Calculated properties

LaCuSb2 (P4/nmm), (100) surface, 6.5 Å film by PBEsol → mean NN distance 2.817 Å, slab thickness between the outermost nuclei 4.791 Å, minimum distance between any two atoms 2.538 Å
AlV₂C MAX phase (P6₃/mmc, no. 194), (10-10) facet, t_film = 10.0 Å by PBEsol → mean NN distance 2.149 Å, slab thickness between the outermost nuclei 9.023 Å, minimum distance between any two atoms 1.936 Å
ullmannite NiSbS, (001) facet, t_film = 8.9 Å by PBE → mean NN distance 2.372 Å, slab thickness between the outermost nuclei 7.533 Å, minimum distance between any two atoms 2.262 Å
D019 Co₃W (P6₃/mmc, no. 194), (0001) facet, t_film = 6.1 Å by PBE → mean NN distance 2.481 Å, slab thickness between the outermost nuclei 4.044 Å, minimum distance between any two atoms 2.463 Å
MoW₂Si₆ (C222, no. 21), (001) facet, t_film = 19.8 Å by PBEsol → mean NN distance 2.514 Å, slab thickness between the outermost nuclei 17.70 Å, minimum distance between any two atoms 2.428 Å
Ti₃CN₂ (P-3m1, no. 164), (10-10) facet, t_film = 5.2 Å by PBE → mean NN distance 1.934 Å, slab thickness between the outermost nuclei 4.013 Å, minimum distance between any two atoms 1.902 Å
cuprite Cu₂O, (111) facet, t_film = 10.0 Å by PBE → mean NN distance 1.869 Å, slab thickness between the outermost nuclei 8.876 Å, minimum distance between any two atoms 1.842 Å
CoNi2Si6 (I4/mmm), (100) surface, 3.8 Å film by PBE → mean NN distance 2.276 Å, slab thickness between the outermost nuclei 2.833 Å, minimum distance between any two atoms 2.211 Å